At the r2SCAN+rVV10 level, CsZnNpS3 in Cmcm shows a magnetic moment per atom of 0.67 μB/atom.